Calculated properties

Calculations on Mg on Si's site next to N on C's site in 4H-SiC (space group P63mc) (4H polytype, charge 0, spin 1/2, on the hexagonal site of C and the quasi-cubic site of Si, about C1 symmetry, nucleus: C with 3 Si at 1.82 to 1.83 Å and 1 Mg at 2.08 Å, 3.4 Å from the atom with the most spin) with HSE yield a smallest-magnitude principal component of the carbon-13 HFC tensor of 3.24 MHz, a ¹³C hyperfine tensor eigenvalue with the second-largest absolute value of 3.32 MHz, an A(¹³C) principal value (largest in magnitude) of 18.2 MHz and a core spin-polarisation contribution to the ¹³C Fermi contact term of -5.33 MHz.

With HSE, we obtain for a complex of a magnesium substitutional and the vacancy in cubic diamond (C) (charge -1, spin 3/2, about C2h symmetry, nucleus: C with 4 C at 1.53 to 1.55 Å, 2.41 Å from the atom with the most spin, mean of 4 alike, the lower in isotropic coupling's size of 2 such) (remark: the ground state is unsure) a smallest-magnitude principal component of the carbon-13 HFC tensor of 5.33 MHz, a ¹³C hyperfine tensor eigenvalue with the second-largest absolute value of 5.39 MHz, an A(¹³C) principal value (largest in magnitude) of 9.03 MHz and a core spin-polarisation contribution to the ¹³C Fermi contact term of -1.11 MHz.